Q: What does r²SCAN+rVV10 give for the reaction O-GaMe2* + H → O-GaMe(CH2)* + H2 (hydrogen abstraction by a radical; following O-H* + GaMe3 → O-GaMe2* + CH4; the grafted Ga is bonded to one O and one OH of the surface) on hydroxylated α-cristobalite SiO2(101) (single silanols, 4.9 OH/nm²) (1.63 nm² cell)?
A: The ZPE contribution to E_a (from the adsorbed state) is -0.06 eV, the ZPE contribution to the barrier height measured from the separated reactants is -0.06 eV and the ZPE contribution to ΔE_rxn (separated products relative to separated reactants) is -0.09 eV.

Q: What does r²SCAN+rVV10 give for the reaction H* + H* → H2(g) (recombinative desorption) at neighbouring atoms of two dimers in one row (Si-H and Si-H) on otherwise clean Si(001)-2×1, strained by −3.0% in its plane (2.22 nm² cell)?
A: The ΔE_ZPE of activation is -0.11 eV.